Computed values

At the DFT (PBE) level, the (100) surface of orthorhombic AuRbO2 (Cmcm, #63) (7.1 Å thick) shows a conduction band minimum below the vacuum level of 2.87 eV.